Computed values

We ran DSH on CsRbLa2O4 (P-6m2) and found that its computed maximum gap around the Fermi energy is 5.884 eV and its computed energy of the lowest unoccupied state relative to the highest occupied state is 5.884 eV.
We ran DD-PBE0 on an arsenic-on-nitrogen substitution (As_N) (site 3 of 3) in Mg2GaPN4 (Pmn2_1) (1 in 16) and found that its computed maximum gap around the Fermi energy is 3.910 eV and its computed energy of the lowest unoccupied state relative to the highest occupied state is 3.910 eV.
When a neutral Zn-on-Be antisite in BeZnSe2 (Pmc21) (32-atom cell) is calculated with DD-r2SCANH, the computed maximum gap around the Fermi energy is 3.912 eV and the computed energy of the lowest unoccupied state relative to the highest occupied state is 3.912 eV.
We ran HLE16 on Pb7Se4Te3 (Cm) and found that its computed maximum gap around the Fermi energy is 1.288 eV and its computed energy of the lowest unoccupied state relative to the highest occupied state is 1.288 eV.